compound	case	functional	remark	result
clean NiAl(110) surface with an adsorbed Pd_5 cluster	lowest heaped or upright form	r²SCAN+rVV10	-	shortest Pd-Pd distance within the cluster 2.66 Å; shortest distance to a surface Al atom 2.40 Å; net Bader charge on the cluster -3.36 e; net Hirshfeld spin moment on the cluster 0.0 μB; adhesion energy against the free cluster frozen in this shape (positive if bound) 11.61 eV
Pd_n cluster (n = 2) adsorbed on a 1T-phase PtSe₂ monolayer	lowest flat-lying form	r²SCAN+rVV10	-	shortest Pd-Pd distance within the cluster 2.81 Å; shortest distance to a surface Se atom 2.40 Å; net Bader charge on the cluster 0.16 e; net Hirshfeld spin moment on the cluster 0.0 μB; adhesion energy against the free cluster frozen in this shape (positive if bound) 4.45 eV
Pd_2 on clean β-Si₃N₄(0001)	lowest flat-lying form	r²SCAN+rVV10	the surface is metastable, as it has a lower form	shortest Pd-Pd distance within the cluster 2.67 Å; shortest distance to a surface N atom 2.03 Å; net Bader charge on the cluster -0.03 e; net Hirshfeld spin moment on the cluster 0.0 μB; adhesion energy against the free cluster frozen in this shape (positive if bound) 7.37 eV